BaB2O4 in Pbcn by r²SCAN -> bulk modulus 66 GPa; vs measured: BaB2O4 (phase not stated): bulk modulus = 60.6 GPa
AgCuPd6 in P4/mmm, No. 123 by r²SCAN -> calculated band gap 0.00 eV
Ga11AgBa in C2/m, No. 12 by r²SCAN -> permittivity at 633 nm (ε1) -33, permittivity at 633 nm (ε2) 34
C28H29ClCuN3O4 in P1, No. 1 by HSE06 -> calculated band gap 3.60 eV